| formula | space group | system | method | remark | result |
|---|---|---|---|---|---|
| ZrSnS4 | Imma | - | LDA | - | computed VBM–CBM gap 0.23 eV |
| YInTeSe | R3m | neutral Y-on-In antisite, 28-atom cell | PBEsol | - | mean radial displacement of the defect's first coordination shell (positive outward) -0.174 Å; largest displacement of a host atom 0.212 Å |
| Ga4AsPSb2 | Pm | Si on the P site (Si_P), 1 in every 4 substituted | LDA | doubtful: it includes the strain energy of another functional's geometry | substitution energy E_sub 1.02 eV |
| sodium bismuth sulfide | R-3m | (11-20) surface, t_film = 8.0 Å | PBEsol | - | ionization potential (IP) 4.79 eV |
| NiClI | R3m | sheet, 3 layers | r2SCAN+rVV10 | - | maximum local spin moment 1.454 μ_B |
| In5GaSe6 | - | sheet | PBE | doubtful | EA 4.53 eV |
| HgZn2Sn3P6 | P-4m2 | neutral P-on-Zn antisite, 24-atom cell, from the pure elements | MACE-MPA-0 (machine-learned potential) | - | formation enthalpy 1.80 eV |
| In5P2AsSb2 | R3m | (11-20) surface, t_film = 8.7 Å | r2SCAN | - | ionization potential (IP) 5.07 eV |
| Sb4SeSTe4 | Pm | - | PBE | - | average distance between Se and its 3 nearest neighbours 2.828 Å; average distance between S and its 3 nearest neighbours 2.710 Å |
| CdHgS2 | P3m1 | (11-20) surface, 4.2 Å film | PET-OMat-S+D3(BJ) (machine-learned potential) | - | specific surface energy 0.38 J/m2 |
| InS | C2/m | neutral S-on-In antisite, under +1% of biaxial strain in the (001) plane, 36-atom cell, In-rich | r2SCAN+rVV10 | doubtful: it includes the strain energy of another functional's geometry | formation enthalpy 4.34 eV |
| LiBiCl2Br2 | Cmmm | - | MACE-MPA-0+D3(BJ) (machine-learned potential) | without LO-TO splitting | top zone-centre optical mode 257 cm^-1 |